Compound  Space group  System  experiment  Theory  Remark  Result
Rb3Ta(O2)4 (rubidium tetraperoxotantalate)  #121  wavelength: 1064  -  at 1064 nm, PBEsol carried to HSE06's gap by Miller's rule  -  largest phase-matched effective d at 1064 nm 0.00 pm/V; phase-matched d²/n³ at 1064 nm 0.00 pm²/V²; powder's d at 1064 nm 0.24 pm/V; largest d for like polarisations at 1064 nm 0.33 pm/V
(110)-oriented Ta3O7F surface  #35  -  -  r2SCAN  -  surface energy 0.75 J/m2
Li2Tl2GeTe4  C222  -  -  r2SCAN  -  electronic permittivity by r2SCAN 8.17
(021)-oriented C49 hafnium disilicide surface  -  -  HfSi2 (Cmcm): work function 4.51 eV (298 K)  PBEsol  -  work function 4.77 eV
ZrBaTe3  #62  -  -  the Wannier-Mott model (on r2SCAN's masses and permittivity)  by the Wannier-Mott model  theoretical binding energy of the exciton that the optical gap counts 0.02 eV
Zn2TeO5  #4  -  -  r2SCAN  -  formation energy -1.32 eV/atom
Tm2CuO4  P21/c  -  -  r2SCAN+U, from the elastic constants  -  longitudinal sound speed of a polycrystal 5.29 km/s; shear sound speed of a polycrystal 2.68 km/s; Debye temperature from the elastic constants 377 K
Al5Sc3O12  #230  gap: G0W0, wavelength: 193, thickness: 500  -  r2SCAN with independent particles and G0W0's gap  -  spread of the onset of absorption between polarisations 0.00 eV; absorption coefficient at 193 nm 0.00 per μm; limiting solar efficiency of a film 500 nm thick 0.0 %; electronic permittivity by independent particles 3.19; Abbe number 67.5
Rh7Dy3Si4  #12  -  -  r2SCAN  -  ratio of the second-greatest to the greatest of the three principal plasma energies 0.74; share of sunlight that a flat surface absorbs 42 %; transmittance of daylight through a film 200 nm thick 0.00 %; plasmonic quality −ε1/ε2 at 555 nm 0.02; reflectance at 555 nm 54 %; contrast of the reflectance between polarisations at 555 nm 5 points
Zn2K2O3  #14  -  -  HSE06  -  theoretical least direct gap 3.15 eV
Lu6MoSb2  P-62m  -  -  r2SCAN  -  density 9.91 g/cm³; energy above competing phases -44 meV/atom; cohesive energy 4.67 eV/atom; states at Fermi level 0.25 per eV per atom
Pd3Pt2  I4/mmm  (105) surface  -  PBEsol  -  work function 5.55 eV
Sc5Sb4Se  Immm  -  -  r2SCAN  -  magnetic moment 0.00 μB/atom
Mn4PbO8  #12  -  -  r2SCAN+U  -  magnetic moment 1.04 μB/atom
tetragonal perovskite strontium hafnate  -  -  -  Meep, on r2SCAN with the gap of HSE06  -  efficiency of a flat lens's zone at 532 nm 24.8 %
InY3O6  #148  -  -  r2SCAN0  without LO-TO splitting  highest zone-center phonon 639 cm-1
Hf2SiN  P63/mmc  -  -  Eliashberg theory (on r2SCAN's linear response, with PBEsol's spin-orbit correction)  -  coherence length without defects in r2SCAN, with any correction for spin-orbit coupling 217 nm; product of λ and the phonons' mean square energy in r2SCAN, with any correction for spin-orbit coupling 492 meV²; logarithmic mean energy of the phonons that couple in r2SCAN, with any correction for spin-orbit coupling 18.7 meV
AuZn2F5  #63  gap: own, wavelength: 589, thickness: 500  -  r2SCAN with independent particles and r2SCAN0's gap, at long wavelengths  -  long-wave refractive index by independent particles 1.63; long-wave birefringence by independent particles 0.007
Sc2SrF8  #12  -  -  r2SCAN  -  formation energy -4.26 eV/atom
(01-12)-oriented Cu5Ge surface  #155  -  -  PBEsol  -  surface energy 1.55 J/m2
Sr2Ag2ZrS5  C2/m  -  -  r2SCAN  -  magnetic moment 0.00 μB/atom
Pd5Sr7  #12  -  -  linear response in r2SCAN  -  electron-phonon coupling λ in r2SCAN, with any correction for spin-orbit coupling 0.23
Sc3SeS2  P63/mmc  spin-orbit: if heavy  -  r2SCAN  -  phonon-limited resistivity at 300 K along the best direction in r2SCAN, with any correction for spin-orbit coupling 55.50 μΩ cm; ratio of the highest to the lowest resistivity by direction in r2SCAN, with any correction for spin-orbit coupling 1.02; phonon-limited resistivity at 77 K by Ziman's formula in r2SCAN, with any correction for spin-orbit coupling 8.04 μΩ cm; rise of the phonon-limited resistivity with temperature at 300 K in r2SCAN, with any correction for spin-orbit coupling 0.369 % per K; Drude lifetime of the electrons at 300 K in r2SCAN, with any correction for spin-orbit coupling 6.0 fs; plasma energy in r2SCAN, with any correction for spin-orbit coupling 3.79 eV
SnZr2O5  #65  -  -  HSE06  -  theoretical band gap 1.66 eV
AlZr4Ge  #97  -  -  linear response in r2SCAN  -  electron-phonon coupling λ 0.39
LiCuGa2Te4  I-4  temperature: 300, mass of: Li, mass: 63.5  -  Boltzmann equation in r2SCAN+rVV10, with Li's mass set to 63.5  -  mean lattice thermal conductivity at 300 K by the Boltzmann equation in r2SCAN, with one element's mass changed 5.43 W/(m K); lattice thermal conductivity in its best direction at 300 K by the Boltzmann equation in r2SCAN, with one element's mass changed 5.57 W/(m K); lattice thermal conductivity in its worst direction at 300 K by the Boltzmann equation in r2SCAN, with one element's mass changed 5.37 W/(m K); ratio of the best direction's lattice thermal conductivity to the worst's at 300 K by the Boltzmann equation in r2SCAN, with one element's mass changed 1.04; mean lattice thermal conductivity with one isotope of each element at 300 K by the Boltzmann equation in r2SCAN, with one element's mass changed 5.55 W/(m K); mean width of the phonons, as a share of their frequency, at 300 K by the Boltzmann equation in r2SCAN, with one element's mass changed 1.40 %
ZrNi4Zn  F-43m  (331) surface, no spin  -  r2SCAN  -  surface energy 2.32 J/m2
PdGe2  #58  wavelength: 380, thickness: 10  -  r2SCAN+rVV10, for the best-conducting or the mean polarisation  above a zero of ε1 at 1.82 eV that is too damped to count  energy of the lowest plasmon for the best-conducting or the mean polarisation 16.76 eV
RhTe6Cl3  #167  -  -  HSE06+D3  -  volume 27.2 Å³/atom
VMg4O5  #12  temperature: 300  -  Boltzmann equation in r2SCAN+U  -  mean width of the phonons, as a share of their frequency, in r2SCAN+U at 300 K 0.7 %; share of the lattice thermal conductivity that is tunnelling between modes at 300 K by the Boltzmann equation in r2SCAN+U 1.84 %
Ta5Sb4  I4/m  -  -  r2SCAN+rVV10  -  formation energy -0.22 eV/atom
SbO3H  #14  -  -  HSE06  -  theoretical least direct gap 3.91 eV; theoretical band gap with spin-orbit coupling 3.92 eV